| formula | system | method | remark | nearest surface Mo distance from adsorbate Cl [Å] |
|---|---|---|---|---|
| atomic Cl adsorbed on Si-terminated Mo3Si(110) precovered with 14.8 F per nm² | 1.35 nm² cell | rev-vdW-DF2 | the surface itself rearranges; the layer has a lower arrangement that the search missed; may include a further rebuilding of the surface | 2.47 |